Computed values

[r²SCAN] As2Ga7P3Sb2 [P1, No. 1], neutral Ga monovacancy (site 1 of 7), supercell size: 28 atoms, reference: pure elements: formation enthalpy = 2.67 eV
[LDA] CuGaMg3Y3Zn [P3, No. 143], neutral C interstitial, 27-atom simulation cell: density of electronic states g(E) within roughly 0.4 eV on either side of the Fermi level = 0.747 states/eV per atom
[BEEF-vdW] Hf5Ti3Zn2 [Amm2, No. 38] (remark: doubtful: it includes the strain energy of another functional's geometry): E_form = -0.03 eV per atom
[SG4] Ta5W3 [R32, No. 155]: density of electronic states g(E) within roughly 0.4 eV on either side of the Fermi level = 0.971 states/eV per atom, ΔH_mix from the Pm-3n end members Ta and W = 16.08 meV per atom